Simulation summary

Calculations on the band of the Si-O stretch of OH bonded to Ru and Si (mixed with the C-C stretch of CH2 bonded to two C; 2 modes per cell) at the reacting site after the step Ru(chd)(CO)3 → Ru(chd)(CO)2* + CO (chd = 1,3-cyclohexadiene) on SiO2(101) (α-cristobalite, 4.9 single silanols/nm²) (1.6 nm² cell) with rev-vdW-DF2 (remark: not checked against measurements; the product may have lower forms) yield an infrared intensity I⊥ (per cell, field perpendicular to the surface plane) of 150 km/mol.